DFT results

| formula | case | theory | remark | ¹⁷O QCC (C_Q) [MHz] | quadrupolar asymmetry |
|---|---|---|---|---|---|
| amorphous InGaZnO4 | O atom (bonded to 2 In and 1 Ga; 3.56 Å from the defect) at interstitial H (charge -1; as H on metal; nearest metals Ga at 1.6 Å, Ga at 2.1 Å, Zn at 3.3 Å, In at 3.3 Å and Ga at 3.3 Å) | r2SCAN | such values missed their lab check; a learned potential made the glass; usually not the lowest form at this charge | 4.40 | 0.54 |
| amorphous GaZnO_x (Ga/Zn = 5/1) | O atom (bonded to 2 Ga and 2 Zn at 1.85 to 2.38 Å), undefected host, quenched structure no. 2 | r2SCAN | such values missed their lab check; a learned potential made the glass | -4.60 | 0.21 |
| amorphous indium gallium zinc oxide with an atomic ratio of In:Ga:Zn = 2:1:2 | O atom (neighbours Ga at 1.79 Å (which has 4 O), In at 2.09 Å (5 O), In at 2.13 Å (5 O); 2.31 Å from the defect) at an O vacancy holding one H (charge +1; as H on metal; the missing O was bonded to 2 In, 1 Ga and 1 Zn; nearest metals Zn at 1.9 Å, In at 2.2 Å, Ga at 2.4 Å, In at 2.6 Å and Zn at 3.1 Å) | LAK on r2SCAN geometries | such values missed their lab check; a learned potential made the glass | 4.52 | 0.50 |
| amorphous indium gallium zinc oxide with an atomic ratio of In:Ga:Zn = 1:2:1 | O atom (bonded to 1 In, 2 Ga and 1 Zn; 2.86 Å from the defect) at an O vacancy (charge +2; the missing O was bonded to 2 Ga and 1 Zn; nearest metals Zn at 2.2 Å, Ga at 2.3 Å, Ga at 2.6 Å, Zn at 3.3 Å and Zn at 3.5 Å) | r2SCAN | such values missed their lab check; a learned potential made the glass | -2.26 | 0.34 |